DFT results

compound  symmetry  system  method  remark  result
4H-SiC  P63mc  O on C's site, on the 2b site with 4 Si neighbours at a mean 1.88 Å  DD-RSH-CAM  -  emission linewidth at 300 K for hole capture by the +1 charge state 0.46 eV
Al(acac)(CH3)2 on the Co(0001) surface  -  acac: acetylacetonate  detailed balance with unit sticking on r2SCAN+rVV10//rev-vdW-DF2  the same calculation in rev-vdW-DF2 missed its lab check on binding energies  log10 of the desorption rate constant in s⁻¹ at 200 °C 4.0; log10 of the desorption rate constant in s⁻¹ at 300 °C 6.9; log10 of the desorption rate constant in s⁻¹ at 400 °C 8.8
bare W(110)  -  reaction SiH3(NSi2H6) → SiH2(NSi2H6)* + H*, 1.13 nm² cell, gas at 10 Pa  transition-state theory on rev-vdW-DF2//r2SCAN+rVV10  this method missed its lab check on sticking probabilities  log10 of the rate constant of the reverse reaction in s⁻¹ at 250 °C 9.6; log10 of the reaction probability per surface collision at 250 °C 0.0
amorphous-phase TiO2  -  one H2O molecule, static, min.-energy site, 1 cell, d(center–nearest atom) = 2.18 Å in pristine glass, min. contact d(H···O) = 1.60 Å  r2SCAN+rVV10  a learned potential made the glass; for the intact gas, which may also react with the glass  7th highest guest harmonic frequency in the frozen-host approximation 420 1/cm; 8th highest guest harmonic frequency in the frozen-host approximation 290 1/cm; 9th highest guest harmonic frequency in the frozen-host approximation 260 1/cm
ferroelectric LiNbO3  R3c  Sn on Nb's site  DD-RSH-CAM  a charge may not be stable; this method missed its lab check  most positive stable charge 3 e; lowest thermodynamically stable charge state -2 e
gas-phase dissociative ionization e⁻ + AlH(tBu) → Al(tBu)⁺ + H + 2 e⁻  -  -  r2SCAN-D4//ωB97X-D3(BJ)  not checked against measurements  reaction threshold energy from thermochemistry at 0 K 9.01 eV
Si0.5Ge0.5(100) (2×1) reconstruction with one H on each atom of the dimers  -  etch step H(g) → H (on its neighbour Si), with the surface's Ge-Si parted (the first reaction of H• near the Ge-Si dimer bond of (*Si)2(*SiH)GeH), initial Si site coordination: 1 H at 1.49 Å + 3 Ge at 2.38/2.39/2.44 Å, A_cell = 1.22 nm²  r2SCAN+rVV10  one random arrangement of the alloy  zero-point energy correction to the reaction energy, from separated reactants to product 0.20 eV
reactant complex of the gas-phase oxidative addition MoCp(CO)(NO) + SiH2Cl2 → MoH(SiHCl2)Cp(CO)(NO)  -  singlet state  ωB97X-D3(BJ)  -  Si-H bond length (bond that breaks during the reaction) 1.48 Å; Mayer bond order of the Si–H bond broken in the reaction 0.95; r(Mo–Si) for the bond made in the reaction 2.58 Å; bond order (Mayer) of the Mo–Si bond formed on going from reactants to products 0.72; r(Mo–H) for the bond made in the reaction 3.45 Å; bond order (Mayer) of the Mo–H bond formed on going from reactants to products 0.00
AlMe2Cl adsorbed on α-cristobalite SiO2(101) with 4.9 Si-CH3 per nm²  -  molecular adsorption, coverage 0.61 nm⁻²  r2SCAN+rVV10  -  energy cost of deforming the surface to its adsorbed geometry 0.59 eV; deformation energy of the adsorbate 0.43 eV; interaction energy between the distorted adsorbate and distorted surface -1.47 eV; nonlocal correlation contribution to the adsorption energy (dispersion) -0.41 eV
HfOsSi  P-62m  r2SCAN structure  HSE06 + Boltzmann transport with a constant mean free path  the same calculation in r2SCAN missed its lab check; a component's sign depends on the scattering that is assumed; so anisotropic that a polycrystal's value can lie far from the mean  ordinary RH at 295 K (H ∥ a, low-field limit, negative if electron-like) -2.41 ×10⁻¹⁰ m³/C; RH (ordinary, B → 0, B ∥ c, T = 295 K, negative if electron-like) -19.4 ×10⁻¹⁰ m³/C; orientationally averaged weak-field ordinary Hall coefficient at 295 K -8.09 ×10⁻¹⁰ m³/C
freestanding (110)-oriented tetragonal HfO2 (P42/nmc) thin film with a thickness of 6 cation layers  -  indexed with a = 3.6 Å, b = 3.6 Å, c = 5.2 Å, coverage of 2 NH3 per 26 Å² on each surface  one-shot HSE06 on r2SCAN+rVV10 orbitals and geometries  not checked against measurements; the film left that phase as it relaxed, and what it became depends on the search; the phase may yet survive in DFT; the bare film was held to its symmetry  ΔE_ads per NH3 vs. the bare slab (exothermic if negative) -1.248 eV
gaseous Ge(OH)(acac)  -  name: (acetylacetonato)(hydroxo)germanium  B2GP-PLYP-D3(BJ)//ωB97X-D3(BJ)  not checked against measurements  IP_vert 8.81 eV; AIE 7.97 eV; electron affinity at the fixed neutral geometry -0.01 eV; AEA 0.56 eV; vertical detachment energy (VDE) of the anion 0.97 eV